Q: What does TASK on r2SCAN geometries give for Zn-site-doped ZnO (P63mc, [Ge]/([Ge]+[Zn]) = 6.25%, N_Ge = 2.6×10²¹ cm⁻³) (neutral dopants in a periodic supercell, undoped r2SCAN lattice parameters, without SOC) (remark: not checked against measurements)?
A: The shift of the valence band edge on doping (aligned at the host's cores) is 0.180 eV, the spectral weight kept by the valence band edge is 61 % and the share of the valence band edge on Ge is 0.0 %.

Q: What does TASK on r2SCAN geometries give for B-doped SiGe (F-43m, 3.7×10²⁰ cm⁻³, 1.56% of Si sites substituted) (ordered alloy, periodic dopants in charge state q = 0, undoped lattice parameters from r2SCAN, w/o SOC) (remark: not checked against measurements)?
A: The shift of the valence band edge on doping (aligned at the host's cores) is 0.047 eV, the spectral weight kept by the valence band edge is 99 %, the share of the valence band edge on B is 1.0 %, the shift of the conduction band edge on doping (aligned at the host's cores) is 0.033 eV, the spectral weight kept by the conduction band edge is 100 % and the share of the conduction band edge on B is 0.4 %.

Q: What does TASK on r2SCAN geometries give for P-doped Si3Ge (P-4m2) with 4.17% of the Si sites substituted (1.5×10²¹ cm⁻³) (ordered alloy, periodic array of neutral dopants, site beside 4 Si, at the undoped r2SCAN lattice, site symmetry -42m, no spin-orbit coupling) (remark: not checked against measurements; another form is close in energy, and other methods may prefer it)?
A: The shift of the valence band edge on doping (aligned at the host's cores) is -0.113 eV, the spectral weight kept by the valence band edge is 98 %, the share of the valence band edge on P is 2.6 %, the shift of the conduction band edge on doping (aligned at the host's cores) is -0.078 eV, the spectral weight kept by the conduction band edge is 100 % and the share of the conduction band edge on P is 2.2 %.

Task: estimate the HSE06 on r2SCAN geometries result for the 4H polytype of SiC (P6₃mc) with boron substituted for 6.25% of its silicon atoms (3.0×10²¹ dopants per cm³) (r2SCAN cell dimensions of the dopant-free crystal, periodic neutral dopants, h site 4-fold coordinated by C, local point group 3m, spin-orbit effects excluded) (remark: not checked against measurements; another form is close in energy, and other methods may prefer it).
Answer: shift of the valence band edge on doping (aligned at the host's cores) 0.449 eV, spectral weight kept by the valence band edge 85 %, share of the valence band edge on B 3.8 %, shift of the conduction band edge on doping (aligned at the host's cores) 0.243 eV, spectral weight kept by the conduction band edge 99 % and share of the conduction band edge on B 0.6 %

Q: What does TASK on r2SCAN geometries give for β-Ga2O3 (C2/m) with Sc on 8.33% of the Ga sites (3.2×10²¹ cm⁻³) (periodic array of neutral dopants, site beside 6 O, at the undoped r2SCAN lattice, no spin-orbit coupling) (remark: not checked against measurements)?
A: The shift of the valence band edge on doping (aligned at the host's cores) is -0.049 eV, the spectral weight kept by the valence band edge is 97 %, the share of the valence band edge on Sc is 0.2 %, the shift of the conduction band edge on doping (aligned at the host's cores) is 0.272 eV, the spectral weight kept by the conduction band edge is 93 % and the share of the conduction band edge on Sc is 1.1 %.

Task: estimate the LAK on r2SCAN geometries result for β-Ga2O3 (C2/m) with substitutional Ta_Ga at a concentration of 3.2×10²¹ cm⁻³ (8.33% of Ga sites) (dopants: neutral and periodic, site neighbors: 6 O, lattice: undoped r2SCAN, SOC: off) (remark: not checked against measurements; dopant states pin the Fermi level, so the carrier count is an estimate).
Answer: shift of the valence band edge on doping (aligned at the host's cores) -0.150 eV, spectral weight kept by the valence band edge 93 %, share of the valence band edge on Ta 0.2 %, spin splitting of the valence band edge (minority minus majority) 0.007 eV, shift of the conduction band edge on doping (aligned at the host's cores) 0.043 eV and spectral weight kept by the conduction band edge 69 %

Q: What does HSE06 on r2SCAN geometries give for heavily hafnium-doped In2O3 (Ia-3) with 6.25% indium-site substitution (1.9×10²¹ cm⁻³) (neutral dopants periodically arranged on sites of symmetry 2 with 6-fold oxygen coordination, undoped lattice constants from r2SCAN, SOC omitted) (remark: not checked against measurements; another form is close in energy, and other methods may prefer it)?
A: The shift of the valence band edge on doping (aligned at the host's cores) is -0.098 eV, the spectral weight kept by the valence band edge is 90 %, the share of the valence band edge on Hf is 0.2 %, the shift of the conduction band edge on doping (aligned at the host's cores) is -0.086 eV, the spectral weight kept by the conduction band edge is 98 % and the share of the conduction band edge on Hf is 1.6 %.

Task: estimate the TASK on r2SCAN geometries result for SnO2 (tetragonal, P42/mnm) with 6.25% W occupancy of the Sn site (1.7×10²¹ cm⁻³) (neutral dopants in a periodic supercell, undoped r2SCAN lattice parameters, without SOC) (remark: not checked against measurements; dopant states pin the Fermi level, so the carrier count is an estimate).
Answer: shift of the valence band edge on doping (aligned at the host's cores) -0.014 eV, spectral weight kept by the valence band edge 100 %, share of the valence band edge on W 0.0 %, spin splitting of the valence band edge (minority minus majority) -0.006 eV, shift of the conduction band edge on doping (aligned at the host's cores) 0.162 eV and spectral weight kept by the conduction band edge 93 %

Q: What does HSE06 on r2SCAN geometries give for Al-doped SiGe (F-43m, 7.3×10²⁰ cm⁻³, 3.12% of Si sites substituted) (ordered alloy, periodic dopants in charge state q = 0, undoped lattice parameters from r2SCAN, w/o SOC) (remark: not checked against measurements)?
A: The shift of the valence band edge on doping (aligned at the host's cores) is 0.122 eV, the spectral weight kept by the valence band edge is 97 %, the share of the valence band edge on Al is 1.9 %, the shift of the conduction band edge on doping (aligned at the host's cores) is 0.048 eV, the spectral weight kept by the conduction band edge is 99 % and the share of the conduction band edge on Al is 0.7 %.

Q: What does LAK on r2SCAN geometries give for nitrogen-doped germanium (Fd-3m) with a substitutional dopant concentration of 8.1×10²⁰ cm⁻³ (1.85 at.%) (periodic dopants in charge state q = 0, undoped lattice parameters from r2SCAN, w/o SOC, CB edge taken as Ec(L)) (remark: not checked against measurements)?
A: The shift of the valence band edge on doping (aligned at the host's cores) is -0.062 eV, the spectral weight kept by the valence band edge is 93 % and the share of the valence band edge on N is 1.6 %.

Task: estimate the r2SCAN result for β-Ga2O3 (C2/m) with Ta on 2.5% of the Ga sites (9.5×10²⁰ cm⁻³) (periodic array of neutral dopants, site beside 6 O, at the undoped r2SCAN lattice, no spin-orbit coupling) (remark: not checked against measurements).
Answer: shift of the valence band edge on doping (aligned at the host's cores) -0.046 eV, spectral weight kept by the valence band edge 96 %, share of the valence band edge on Ta 0.0 %, spin splitting of the valence band edge (minority minus majority) 0.001 eV, shift of the conduction band edge on doping (aligned at the host's cores) 0.004 eV and spectral weight kept by the conduction band edge 93 %

Task: estimate the LAK on r2SCAN geometries result for SnO2 (tetragonal, P42/mnm) with 4.17% Ce occupancy of the Sn site (1.1×10²¹ cm⁻³) (neutral dopants in a periodic supercell, undoped r2SCAN lattice parameters, without SOC) (remark: not checked against measurements).
Answer: shift of the valence band edge on doping (aligned at the host's cores) -0.010 eV, spectral weight kept by the valence band edge 98 %, share of the valence band edge on Ce 0.0 %, shift of the conduction band edge on doping (aligned at the host's cores) 0.245 eV, spectral weight kept by the conduction band edge 90 % and share of the conduction band edge on Ce 0.3 %

Q: What does LAK on r2SCAN geometries give for germanium-doped silicon (Fd-3m) with a substitutional dopant concentration of 3.9×10²⁰ cm⁻³ (0.781 at.%) (neutral dopants in a periodic supercell, undoped r2SCAN lattice parameters, without SOC) (remark: not checked against measurements)?
A: The shift of the valence band edge on doping (aligned at the host's cores) is 0.005 eV, the spectral weight kept by the valence band edge is 100 %, the share of the valence band edge on Ge is 1.3 %, the shift of the conduction band edge on doping (aligned at the host's cores) is 0.002 eV, the spectral weight kept by the conduction band edge is 100 % and the share of the conduction band edge on Ge is 0.9 %.

Task: estimate the r2SCAN result for Ge-substituted InP (F-43m, P-site dopant fraction 6.25%, dopant concentration 1.2×10²¹ cm⁻³) (periodically repeated neutral impurity, at the pure host's r2SCAN+rVV10 lattice constants, SOC not included) (remark: not checked against measurements).
Answer: shift of the valence band edge on doping (aligned at the host's cores) 0.271 eV, spectral weight kept by the valence band edge 84 %, share of the valence band edge on Ge 13 %, shift of the conduction band edge on doping (aligned at the host's cores) 0.134 eV, spectral weight kept by the conduction band edge 97 % and share of the conduction band edge on Ge 2.3 %

Task: estimate the LAK on r2SCAN geometries result for InGaZnO4 in the R3m structure with 25% Nb occupancy of the Ga positions (dopant density 3.1×10²¹ cm⁻³) (crystalline, separate Ga and Zn layers, periodic dopants (q = 0, site sym. m), undoped r2SCAN cell, w/o SOC) (remark: not checked against measurements; another form is close in energy, and other methods may prefer it; dopant states pin the Fermi level, so the carrier count is an estimate).
Answer: shift of the valence band edge on doping (aligned at the host's cores) -0.120 eV, spectral weight kept by the valence band edge 95 %, share of the valence band edge on Nb 0.9 %, spin splitting of the valence band edge (minority minus majority) 0.026 eV, shift of the conduction band edge on doping (aligned at the host's cores) 0.107 eV and spectral weight kept by the conduction band edge 90 %

Task: estimate the HSE06 on r2SCAN geometries result for β-Ga2O3 (C2/m) with H on 5.56% of the O sites (3.2×10²¹ cm⁻³) (periodic array of neutral dopants, site beside 3 Ga (1 of them tetrahedral), at the undoped r2SCAN lattice, site symmetry m, no spin-orbit coupling) (remark: not checked against measurements; another form is close in energy, and other methods may prefer it; its carriers are neither clearly free nor bound).
Answer: shift of the valence band edge on doping (aligned at the host's cores) -0.098 eV, spectral weight kept by the valence band edge 82 %, share of the valence band edge on H 0.2 %, shift of the conduction band edge on doping (aligned at the host's cores) 0.268 eV, spectral weight kept by the conduction band edge 90 % and share of the conduction band edge on H 3.0 %